Simulation summary

- zinc blende AlAs, H_i–H_i complex, charge 0, nearly D2d symmetry: HSE06 at r2SCAN's lattice bond length H-H (at the defect, 64-site cell, one k-point) 0.763 Å